{"compound": "cubic InNiSb", "space_group": "#216", "method": "r2SCAN", "heat of formation [eV/atom]": -0.19}
{"compound": "orthorhombic CdHg3Se3Te", "space_group": "#38", "method": "MACE-MPA-0+D3(BJ) (machine-learned potential)", "heat of formation [eV/atom]": -0.25}
{"compound": "Cd5SSeTe3", "space_group": "R3m", "method": "PET-MAD-S 1.6 (machine-learned potential)", "heat of formation [eV/atom]": -0.63}
{"compound": "Mg2Hg5Se2Te5", "space_group": "R3m", "method": "LDA", "remark": "doubtful: it includes the strain energy of another functional's geometry", "heat of formation [eV/atom]": -0.38}
{"compound": "orthorhombic TiTa5NiPt", "space_group": "#25", "method": "PBEsol", "heat of formation [eV/atom]": -0.31}
{"compound": "rhombohedral Cd3HgZnS5", "space_group": "#160", "method": "HSE06", "heat of formation [eV/atom]": -0.66}
{"compound": "Ca2Rh", "space_group": "I4/mmm", "method": "RPA@r2SCAN", "heat of formation [eV/atom]": -0.20}
{"compound": "orthorhombic Rh3PtAl4", "space_group": "#47", "method": "SevenNet-0 (machine-learned potential)", "remark": "doubtful: it relaxed to a cell whose proportions differ from the given one's by over 8%", "heat of formation [eV/atom]": -1.09}